According to r2SCAN meta-GGA, an O atom (bonded to 1 In, 1 Ga and 1 Zn; 4.00 Å from the defect) at an O vacancy (charge 0; the missing O was bonded to 2 In, 1 Ga and 1 Zn; nearest metals In at 1.8 Å, Zn at 1.9 Å, Ga at 2.2 Å, In at 2.7 Å and Zn at 3.2 Å) in amorphous InGaZnO4 (remark: not checked against measurements; a learned potential made the glass; with the core hole its sign may differ) has an O 1s binding energy shift without final-state effects, relative to the O average in the defect-free film of -0.64 eV and an initial-state O 1s core-level shift (CLS) from the same atom's binding energy in the pristine structure of -0.06 eV.